Computed values

[GGA-PBEsol] Si(100)-2×1 saturated with one NH₂ and one H per dimer (NH₂ groups aligned on one side of the row), band of the N-H stretch of NH bonded to Hf and Si (one mode per cell) at the reacting site after the step N-H* + HfCl4 → N-HfCl3* + HCl, supercell cross-section 1.2 nm² (remark: the product may have lower forms): average length of the stretching bonds = 1.032 Å
[r2SCAN+rVV10] NH₂-terminated α-cristobalite SiO₂(101) (4.9 NH₂/nm²), band of the C-H stretch of CH3 bonded to N (mixed with the antisymmetric C-H stretch of CH3 bonded to C; the higher in wavenumber of 2 such; 2 modes per cell) at the reacting site after the step N-H* + Hf(NEtMe)4 → N-Hf(NEtMe)3* + HNEtMe, supercell cross-section 1.6 nm² (remark: one of several forms of this termination; the product may have lower forms): average length of the stretching bonds = 1.093 Å, axial component of the bond's Cartesian interatomic force constant = 29.6 eV/Å², proportion of the band due to the named motion = 65 %